DFT results

gaseous YCl2(OiPr)⁺, doublet, cation of: dichloro(isopropoxo)yttrium | ωB97X-D3(BJ) | Hirshfeld charge on the Y atom: 1.02 e | Hirshfeld charge on each Cl atom: -0.21 e | Hirshfeld charge on the isopropoxo ligand: 0.41 e | Hirshfeld spin population on the Y atom: 0.01 | Hirshfeld spin population on each Cl atom: 0.01 | Hirshfeld spin population on the isopropoxo ligand: 0.97
reaction of the OH⁻ anion with Ga(OH)2(H2O)–OGa(OH)2(H2O) (model compound for Ga2O3) that cleaves the Ga–O linkage in water, 3 extra explicit H2O, [etchant] = 1 M, hydrolysis pathway | ωB97M-V/SMD//B3LYP-D4 (remark: this method missed its lab check; the metal has fewer neighbors than in many solids, so may react far more easily than its film; the metal may hold too few waters; ωB97M-V's barriers on metals are below measured ones; forms with a further bridge, which can be much lower, were left out) | gas-phase electronic part of the Gibbs energy barrier at 25 °C: 17.1 kJ/mol | continuum solvation part of the Gibbs energy barrier at 25 °C: 11.4 kJ/mol | zero-point part of the Gibbs energy barrier at 25 °C: -3.1 kJ/mol | thermal enthalpy part of the Gibbs energy barrier at 25 °C: -2.3 kJ/mol | entropic (-TΔS) part of the Gibbs energy barrier at 25 °C: 5.0 kJ/mol
monoclinic ZrO2 (space group P21/c), Ru on Zr's site, charge -2 | DFT (r2SCAN) (remark: such values missed their lab check) | initial-state O 1s binding-energy shift from the perfect crystal (one atom 2.0 Å from the defect's centre): -0.19 eV | initial-state O 1s binding-energy shift from the perfect crystal (one atom 2.1 Å from the defect's centre, the 3rd highest in value of 3 sorts there): -0.48 eV | initial-state O 1s binding-energy shift from the perfect crystal (one atom 2.1 Å from the defect's centre, the 2nd highest in value of 3 sorts there): -0.22 eV | initial-state O 1s binding-energy shift from the perfect crystal (one atom 2.1 Å from the defect's centre, the highest in value of 3 sorts there): -0.06 eV | initial-state O 1s binding-energy shift from the perfect crystal (one atom 2.2 Å from the defect's centre): -0.49 eV | initial-state O 1s binding-energy shift from the perfect crystal (one atom 2.3 Å from the defect's centre): -0.60 eV
the reaction Mo((CH3)3CN)2(N(CH3)2)2* → Mo((CH3)3CN)2(CH3NCH2)(N(CH3)2)* + H* on Mo(110) precovered with 11.4 Si per nm², 1.75 nm² cell | RPBE//rev-vdW-DF2 (remark: the surface itself rearranges; the barrier may be too high, as the path starts above the reactants' lowest state; the reactant is unbound in this method, so this means little) | activation barrier from the adsorbed reactant: 1.10 eV
single Cr atom on freestanding single-vacancy (SV) graphene, one C atom removed, as adsorbed | r²SCAN+rVV10 (remark: this method missed its lab check) | distance from the sheet's mid-plane: 1.25 Å
amorphous HfO2 surface at a coverage of 6.7 F atoms per nm², C atom (bonded to H and 2 C; one of 5 alike) of intact adsorbed aniline, coverage 0.84 × 10¹⁴ cm⁻² | r²SCAN ΔSCF on r²SCAN+rVV10 geometries (remark: its lab check passed, but had no case like this; one small patch, and a learned potential made the glass; the surface is metastable, as it has a lower form) | core-level C 1s binding energy (from the vacuum level of the adsorbate-free surface, calibrated to one measured line): 290.74 eV
wurtzite Al0.67Sc0.33N containing 8.33 at.% lanthanum relative to total cations, (0001) film, -1% biaxial strain, one Al28Sc16La4N48 SQS, lowest-barrier unconstrained switching path found, 48 f.u. | DFT-PBEsol (remark: not checked against measurements) | switching barrier: 59.5 meV per formula unit
isolated Mn adatom on the clean (001) surface of tetragonal β-Mo2N-type W2N | transition-state theory on rev-vdW-DF2 (remark: the same calculation in r2SCAN+rVV10 missed its lab check on barriers; the adatom is metastable, as it's lower once it enters or rearranges the surface; the surface is metastable, as it has a lower form) | rate per path of hopping in the easiest direction (25 °C): 16 s⁻¹ | rate per path of hopping in the easiest direction (100 °C): 3000 s⁻¹ | rate per path of hopping in the easiest direction (250 °C): 1.2e+06 s⁻¹ | rate per path of hopping in the easiest direction (400 °C): 3.3e+07 s⁻¹
clean Si(001)-2×1, band of the Ge-H stretch of GeH bonded to Ge and two Si (one mode per cell) at the reacting site after the step PH3(g) → PH2* + H* (at the two atoms of one dimer (bare Ge and bare Ge)), 2.4 nm² cell | r²SCAN+rVV10 (remark: not checked against measurements; this method's intensities are noisy on Si and Ge, and weak ones by twofold or more; the product may have lower forms) | infrared intensity (per cell, field normal to the surface): 19 km/mol
pristine Cu(111), reaction [C2H5O]* + Hf(MeCp)2Me(OMe) → Me* + [C2H5O]Hf(MeCp)2(OMe) (Hf(MeCp)2Me(OMe) = methoxo(methyl)bis(methylcyclopentadienyl)hafnium) at a full inhibitor layer of ethanol (bound by EtOH → C2H5O* + ½ H2; 4.7 per nm²), 1.48 nm² periodic slab, gas held at 10 Pa | transition-state theory on r²SCAN+rVV10 (remark: not checked against measurements; an unconfirmed saddle; with estimated vibrations) | Arrhenius activation energy of the reaction from the adsorbed state (250 °C): 1.25 eV | log10 of the prefactor of the reaction from the adsorbed state in s⁻¹ (250 °C): 12.7 | log10 of the rate constant of the reaction from the adsorbed state in s⁻¹ (250 °C): 0.7 | log10 of the reverse rate constant in s⁻¹ (250 °C): -5.1 | log10 of the reaction probability per collision (250 °C): -13.0
amorphous SiO2 with 4.1×10¹⁴ OH/cm², reaction [C2H3O2]* + HfCp(NMe2)3 → NMe2* + [C2H3O2]Hf(C5H5)(NMe2)2 (HfCp(NMe2)3 = (cyclopentadienyl)tris(dimethylamido)hafnium) at a full inhibitor layer of acetic acid (bound by AcOH + OH* → C2H3O2* + H2O; 3.4 per nm²), 1.45 nm² periodic slab, gas held at 10 Pa | transition-state theory on r²SCAN+rVV10 (remark: not checked against measurements; an unconfirmed saddle; one patch of a glass that a learned potential made; the separated products may be too high; the slab has a lower form; with estimated vibrations) | log10 of the net rate per site in s⁻¹, ignoring competing reactions (150 °C): -9.0 | log10 of the net rate per site in s⁻¹, ignoring competing reactions (250 °C): -8.2 | log10 of the net rate per site in s⁻¹, ignoring competing reactions (350 °C): -7.7
bare Co(0001), reaction Ru(tmm)(CO)3 → C7H5O3Ru* + H* (by C-H scission; Ru(tmm)(CO)3 = tricarbonyl(trimethylenemethane)ruthenium) at a full inhibitor layer of (dimethylamino)trimethylsilane (bound by SiMe3(NMe2) → SiC5H14N* + ½ H2; 2.0 per nm²), 1.47 nm² cell | r²SCAN+rVV10 (remark: the inhibitors move aside, over an unknown barrier) | reacting C-H distance at the transition state: 1.60 Å | reacting H-Co distance at the transition state: 1.55 Å | reacting C-Co distance at the transition state: 1.97 Å
SiH4 on hydroxylated β-Ga2O3(010) with 5.8 μ1-OH and 5.8 bridging OH per nm², undissociated, 0.73 molecules/nm² | RPBE-D3//r²SCAN+rVV10 (remark: not checked against measurements) | adsorption energy (negative if bound): -0.27 eV
zinc-blende BAs, O on the As site, q = +1, O relaxed off-site, no electron–phonon scattering, defect density 1e20 cm⁻³ | PBEsol (partly with r²SCAN force constants) + T-matrix and Boltzmann transport (remark: the same calculation in r2SCAN missed its lab check on dopants that give free carriers; from a small supercell, whose images affect the defect strongly) | mean phonon-defect scattering rate from the mass change alone (1.5 THz): 0.14 ns⁻¹ | mean phonon-defect scattering rate from the mass change alone (2 THz): 0.44 ns⁻¹ | mean phonon-defect scattering rate from the mass change alone (3 THz): 2.2 ns⁻¹ | mean phonon-defect scattering rate from the mass change alone (4 THz): 8.3 ns⁻¹ | mean phonon-defect scattering rate from the mass change alone (6 THz): 47 ns⁻¹ | mean phonon-defect scattering rate from the mass change alone (8 THz): 52 ns⁻¹
amorphous 2:2:1 indium-gallium-zinc oxide, 13 non-hydroxyl O atoms (those within 4 Å of the defect) at interstitial H (charge +1; as a hydroxyl; nearest metals Ga at 2.4 Å, Ga at 2.4 Å, In at 2.9 Å, In at 3.1 Å and Ga at 3.1 Å) | DFT (r2SCAN) (remark: not checked against measurements; a learned potential made the glass; without the cell's charged background, about 0.2 eV higher per unit of positive charge) | mean initial-state O 1s binding-energy shift (relative to the same atoms without the defect): 0.16 eV
native copper oxide modeled as Cu2O(100) with 5.6 bridging OH nm⁻², reaction CoCp2 → Co(C5H5)* + C5H5* (CoCp2 = bis(cyclopentadienyl)cobalt), 1.43 nm² supercell | r²SCAN+rVV10 | length of the new Co-O bond in the product: 1.94 Å | length of the new C-Cu bond in the product: 2.05 Å